Computed values

Crystal; Symmetry; Case; Method; ΔQ in the one-dimensional configuration coordinate diagram (+2/+1) [amu^½ Å]; max. atomic displacement, +2/+1 [angstrom]
monoclinic hafnium dioxide; P2_1/c; technetium substituting for hafnium, total spin moment of 1 μB in the +2 charge state and 2 μB in the +1 charge state; DD-r²SCAN; 2.30; 0.12